Computed values

According to r2SCAN on r2SCAN+rVV10 geometries, a surface N atom (bonded to H and Si, and to Sb of the adsorbate; accepting an H bond from N, donating an H bond to N; level with the adsorbate-free surface's top heavy atom) beside the adsorbed product of the step N-H* + Sb(OEt)3 → N-Sb(OEt)2* + EtOH on β-Si3N4(0001) with 6.0 NH2 and 6.0 NH per nm² (coverage 0.67 per nm²) (remark: the product may have lower forms; less sure, as electrons probably drifted into a level that the hole pulls down) has a Bader charge of N (with the core hole, counting its charge) of -1.46 e.